Crystal	Method	Remark	Cr Hirshfeld charge (product) [e]	Si Hirshfeld charge (product) [e]
insertion channel of the gas-phase SiCl2 + CrO2Cl2 reaction leading to CrO2(SiCl3)Cl	ωB97X-D3(BJ)	a species has a lower, rearranged form	0.58	0.26